HSE06 predicts that a 2D form of MnS2 in P-3m1 (1L) has an ionization potential (IP) of 5.98 eV.